Computed values

Q: What does r²SCAN+SOC give for Zr2NbC (P-6m2, no. 187)?
A: The ΔH_f is -0.44 eV atom⁻¹.

Q: What does MS-B86bl give for MnCu5 (Cmmm, no. 65) (remark: doubtful: it includes the strain energy of another functional's geometry)?
A: The ΔH_f is 0.00 eV atom⁻¹.

Task: estimate the PBEsol result for Ag2MgGeTe4 (I-4, no. 82).
Answer: ΔH_f -0.21 eV atom⁻¹

Task: estimate the PBEsol result for K2Ba2GaBO6 (Cm).
Answer: ΔH_f -2.22 eV atom⁻¹

Q: What does r2SCAN give for La2RhPd (P4/mmm, no. 123)?
A: The ΔH_f is -0.75 eV atom⁻¹.

Task: estimate the PET-OMAD-S (machine-learned potential) result for CaMg2La (Fm-3m, no. 225).
Answer: ΔH_f -0.11 eV atom⁻¹

Task: estimate the WC result for CsRbAu2F8 (Imm2, no. 44).
Answer: ΔH_f -1.80 eV atom⁻¹

Task: estimate the PBEsol+D3 result for CdAlB4 (Immm).
Answer: ΔH_f 0.26 eV atom⁻¹

Task: estimate the HSE06 result for LaAu2Ga2 (I4/mmm, no. 139).
Answer: ΔH_f -0.72 eV atom⁻¹

Q: What does PET-MAD-S 1.6+D3(BJ) (machine-learned potential) give for SrMgZn2HF7 (Amm2)?
A: The ΔH_f is -2.88 eV atom⁻¹.

Q: What does r2SCAN give for MgGa4As4Se (R3m, no. 160)?
A: The ΔH_f is -0.62 eV atom⁻¹.

Q: What does LDA give for AlPS2Se2 (P1, no. 1) (remark: doubtful: it includes the strain energy of another functional's geometry)?
A: The ΔH_f is -0.49 eV atom⁻¹.

Task: estimate the PET-MAD-S 1.6 (machine-learned potential) result for Ta2NbIr (Fm-3m).
Answer: ΔH_f -0.37 eV atom⁻¹

Q: What does rev-vdW-DF2 give for BTeF (R3m, no. 160)?
A: The ΔH_f is -1.01 eV atom⁻¹.

Q: What does PBEsol give for β-molybdenum disilicide?
A: The ΔH_f is -0.58 eV atom⁻¹.
In the lab, MoSi2 (tetragonal, I4/mmm) shows a formation enthalpy of -131.8 kJ/mol (298 K).

Q: What does PET-OMat-S (machine-learned potential) give for SrAlZn2Si2 (P-3m1, no. 164)?
A: The ΔH_f is -0.12 eV atom⁻¹.

Q: What does MS-B86bl give for Ti2TaAl5 (Pmm2, no. 25)?
A: The ΔH_f is -0.35 eV atom⁻¹.

Task: estimate the N12 result for V4GeSiN2 (P-6m2).
Answer: ΔH_f -0.85 eV atom⁻¹

Q: What does r2SCAN give for NaBiHf2O6 (R3)?
A: The ΔH_f is -2.87 eV atom⁻¹.

Task: estimate the BLYP result for PtNi2Si4 (R-3m, no. 166).
Answer: ΔH_f -0.30 eV atom⁻¹

Q: What does LDA give for CaAlIn (I4/mmm, no. 139)?
A: The ΔH_f is -0.35 eV atom⁻¹.

Task: estimate the LDA result for AuInAg2 (P4/mmm, no. 123) (remark: doubtful: it includes the strain energy of another functional's geometry).
Answer: ΔH_f -0.01 eV atom⁻¹

Q: What does SOGGA11 give for Be2SnGeP4 (I-4)?
A: The ΔH_f is -0.34 eV atom⁻¹.

Q: What does r²SCAN+D3(BJ) give for magnesium nitride (P6_3/mmc, no. 194)?
A: The ΔH_f is -0.91 eV atom⁻¹.
As measured, Mg3N2 (Ia-3) has a formation enthalpy of -460.66 kJ/mol (298 K).

Q: What does vdW-DF2 give for Pb4Ge3Sn (P3m1)?
A: The ΔH_f is 0.20 eV atom⁻¹.

Q: What does AM05 give for TiNbGe2Si2 (F222, no. 22)?
A: The ΔH_f is -0.59 eV atom⁻¹.

Q: What does r2SCAN give for Ca2Ga2In (Immm, no. 71)?
A: The ΔH_f is -0.50 eV atom⁻¹.

Task: estimate the PBEsol result for GaAl5N6 (P31m, no. 157).
Answer: ΔH_f -1.37 eV atom⁻¹

Q: What does vdW-DF3-opt2 give for NbW2Pd3 (P4/mmm, no. 123)?
A: The ΔH_f is -0.06 eV atom⁻¹.

Q: What does PBEsol give for MgAg2SiTe4 (I-42m, no. 121)?
A: The ΔH_f is -0.22 eV atom⁻¹.

Task: estimate the SevenNet-0 (machine-learned potential) result for stannite Cu2ZnGeTe4.
Answer: ΔH_f -0.22 eV atom⁻¹

Task: estimate the r2SCAN result for Ba2SrNBi (P4/mmm).
Answer: ΔH_f -0.99 eV atom⁻¹